Computed values

Formula, System, Method, Remark, Stable charge with the Fermi level at the VBM of amorphous InGaZnO4 [e], Stable charge with the Fermi level at the CBM of amorphous InGaZnO4 [e]
"O-vacancy defect with 2 added H near the interface of amorphous SiO2 on amorphous InGaZnO4, model 2", 1.8 Å from interface 2 on the amorphous SiO2 side, r2SCAN meta-GGA, one site in one model; shallow levels aren't counted; the passivant doesn't stay bonded at the defect; its depth differs with its charge, 4, 2
O vacancy near the amorphous Al2O3/amorphous InGaZnO4 interface, "distance to interface 1 = 6.4 Å, in a-InGaZnO4, nearest neighbors 2 × In, 2 × Zn", HISS, one site in one model; shallow levels aren't counted; the defect moves or rebonds away from this site; a lower structure may be missing, 2, 0.00